DFT-r2SCAN run on double perovskite Ca2LuNbO6 finished: elastic constant (C44) = 91.3 GPa, elastic constant (C55) = 78.4 GPa, elastic constant (C66) = 94.9 GPa, elastic constant (C15) = 0.5 GPa, elastic constant (C25) = 10.3 GPa, elastic constant (C35) = -14.5 GPa
DFT-r2SCAN run on Pd3PtAu2 [Cmmm, No. 65] finished: elastic constant (C44) = 84.3 GPa, elastic constant (C55) = 76.1 GPa, elastic constant (C66) = 47.5 GPa
DFT-r2SCAN run on La2Cu3InGa4 [P-4m2, No. 115] finished: elastic constant (C11) = 160 GPa, elastic constant (C12) = 32.4 GPa, elastic constant (C13) = 67.2 GPa, elastic constant (C33) = 134 GPa, elastic constant (C44) = 59.5 GPa, elastic constant (C66) = 39.8 GPa
DFT-r2SCAN run on InNbF6 [Fm-3m, No. 225] finished: electron density of states mass = 37 m_e, effective density of conduction states at 300 K = 5.7e+21 per cm³, distance to the next conduction band = 0.00 eV, hole mass = 1.5 m_e, hole density of states mass = 3.4 m_e, effective density of valence states at 300 K = 1.6e+20 per cm³
DFT-HSE06 run on YMnInBr6 [P-31c, No. 163] finished: theoretical least direct gap = 3.70 eV
r²SCAN+rVV10 run on C9H7BrCuN3O2 [P-1, No. 2] finished: electron mass (at 25° from [1−10]) = 3.2 m_e, electron mass (at 36° from [110]) = 7.4 m_e, electron mass (at 30° from [101]) = 9.7 m_e
r²SCAN+rVV10 run on Ga4GeSb2Te [I-42m, No. 121], 121Sb Mössbauer spectrum finished: isomer shift against InSb (Sb) = 0.80 mm/s, quadrupole coupling (Sb) = -0.59 mm/s, field gradient Vzz (Sb) = 1.35 ×10²¹ V/m², field gradient's asymmetry (Sb) = 0.00
DFT-r2SCAN run on Zr3Mo4 [I4/mmm, No. 139] finished: interband ε2 (3 eV) = 20, interband ε2 (5 eV) = 14
DFT-r2SCAN run on Mo2Si [I4/mcm, No. 140] finished: shear modulus = 129 GPa, Young's modulus = 332 GPa, Poisson ratio = 0.29, density = 8.44 g/cm³, hydrostatic bulk modulus = 259 GPa, universal anisotropy index = 0.12
DFT-r2SCAN run on Tl3Mn2CrSe6 [C2/m, No. 12] finished: theoretical band gap with spin-orbit coupling = 0.00 eV
DFT-HSE06 run on Li3CeBi2 [P-3m1, No. 164] finished: theoretical band gap = 0.43 eV
DFT-r2SCAN run on Sc5IrAl4 [P4/mmm, No. 123] finished: mean interband ε2 from 800 to 2500 nm = 18
r²SCAN+U run on low-temperature clinopyroxene LiVSi2O6 finished: largest spin moment within a sphere = 1.50 μB, best other order less best altermagnet = -0.6 meV per magnetic atom
DFT-HSE06 run on CoTeSe [P2_13, No. 198] finished: theoretical band gap = 0.00 eV
r²SCAN+rVV10 run on ZrS2Br2 [P-1, No. 2] finished: electron mass (at 9° from c) = 1.9 m_e, electron mass (at 10° from [1−10]) = 4.6 m_e, electron mass (at 11° from [11−1]) = 26 m_e
DFT-r2SCAN run on SrMgPdSn2 [P4/nmm] finished: formation energy = -0.65 eV per atom
DFT-HSE06 run on apatite-type Ba2La3Si3O12F finished: theoretical band gap = 6.68 eV
r²SCAN+U run on FeSb3(PO4)6 [R3] finished: elastic constant (C11) = 134 GPa, elastic constant (C12) = 19.7 GPa, elastic constant (C13) = 53.0 GPa, elastic constant (C33) = 117 GPa, elastic constant (C44) = 55.3 GPa, elastic constant (C14) = -9.4 GPa
r²SCAN+rVV10 run on CsGa3S5 [P21/c] finished: mean Bader basin volume (Cs) = 37.9 Å³, mean Bader basin volume (Ga) = 12.5 Å³, mean Bader basin volume (S) = 31.5 Å³
r²SCAN+rVV10 shifted to the HSE06 gap run on K4HfS4 [P-1, No. 2] finished: refractive index at 589 nm (at 42° from c) = 1.91, refractive index at 589 nm (at 24° from b) = 1.93, refractive index at 589 nm (at 23° from a) = 1.95
DFT-r2SCAN run on ordered Hf0.5Zr0.5 [P-6m2, No. 187] finished: states at the Fermi level per eV per atom of its element (Hf 5d) = 0.50, states at the Fermi level per eV per atom of its element (Zr 4d) = 0.70
DFT-r2SCAN run on Sr3MgGe2O8 [P-3m1, No. 164] finished: mean electron effective mass = 0.41 electron masses
r²SCAN+U+rVV10 run on CeMn2I8 [C2/m, No. 12] finished: largest spin moment within a sphere = 4.49 μB
DFT-HSE06 run on Pb2Fe(CN)6 [P-3, No. 147] finished: theoretical least direct gap = 4.77 eV, theoretical band gap with spin-orbit coupling = 4.25 eV, theoretical least direct gap with spin-orbit coupling = 4.28 eV
DFT-r2SCAN run on SmCoC2 [Amm2] finished: mean interband ε2 from 800 to 2500 nm = 17
DFT-r2SCAN run on VWRu2 [P4/mmm, No. 123] finished: interband ε2 (0.5 eV) = 31, interband ε2 (0.75 eV) = 34, interband ε2 (1 eV) = 50, interband ε2 (1.25 eV) = 66, interband ε2 (1.5 eV) = 53, interband ε2 (2 eV) = 38
r²SCAN+rVV10 run on BiInSeS2 [P21/m] finished: distance to the next valence band = 0.07 eV
r²SCAN+rVV10 run on Tl4AgPu3S8 [R-3m, No. 166] finished: mean Bader basin volume (Tl) = 29.2 Å³, mean Bader basin volume (Ag) = 19.1 Å³, mean Bader basin volume (Pu) = 19.3 Å³, mean Bader basin volume (S) = 26.9 Å³
DFT-r2SCAN run on ScPd8 [I4/mmm] finished: formation energy = -0.42 eV per atom
r²SCAN+rVV10 run on C20H18O2 [P-1, No. 2] finished: volume = 8.7 Å³ per atom
r²SCAN+rVV10 shifted to the HSE06 gap run on C18H17BrN2O2 [P2_1, No. 4] finished: onset of direct absorption at 1 per μm = 4.25 eV, theoretical onset above band gap = 0.18 eV, onset of direct absorption at 10 per μm = 4.25 eV, direct absorption at 589 nm = 0.00 per μm, efficiency of an ideal solar cell 0.5 μm thick by direct absorption = 0.0 %
DFT-r2SCAN run on CsRb4K3F8 [R-3m, No. 166] finished: electrons per atom (filled shells, Cs 5p) = 5.9, band centre from the valence band top (filled shells, Cs 5p) = -5.04 eV, electrons per atom (filled shells, Rb 4p) = 6.0, band centre from the valence band top (filled shells, Rb 4p) = -7.69 eV, electrons per atom (filled shells, K 3p) = 6.0, band centre from the valence band top (filled shells, K 3p) = -10.31 eV